[r2SCAN] Be₂Zn₃CdSe₂Te₄ (space group C2), +2% [100] uniaxial strain, lateral dimensions fixed: frequency of the lowest Γ-point optical mode (negative values denote imaginary frequencies) = 47.95 cm-1
[HSE06] Ti₅Cu (space group Cmmm): DOS near EF (about ±0.2 eV) = 0.635 states/eV per atom
[HSE06] Be₃ZnSe₄ (space group P4̄3m), (110) in-plane biaxial strain of +0.5%: theoretical minimum direct band gap = 3.562 eV
[r2SCAN] HfZr₅Rh₄Cu₂ (space group I4mm), (110) in-plane biaxial strain of +4.5%: strain perpendicular to the (110) plane = -6.577 %
[rVV10] Pt₅S₃Se₅Te₂ (space group P3m1), (0001) in-plane biaxial strain of -3% (remark: without LO-TO splitting): maximum zone-center phonon frequency (no LO-TO splitting) = 296 cm-1
[HSE06] BaGa₂O₄ (space group P2₁): frequency of the lowest Γ-point optical mode (negative values denote imaginary frequencies) = 48.56 cm-1
[PBEsol] Zr2TiNbGe2 (space group P-4m2): frequency of the lowest Γ-point optical mode (negative values denote imaginary frequencies) = 118.8 cm-1, ab-plane electron-phonon resistivity at 300 K = 26.98 μΩ·cm, phonon resistivity ρph parallel to c at T = 300 K = 42.28 μΩ·cm, total EPC strength λ = 0.325, electron mean free path at 300 K = 5.479 nm
[PET-OMat-S (machine-learned potential)] Ge₃C (space group Imm2): compression modulus = 68 GPa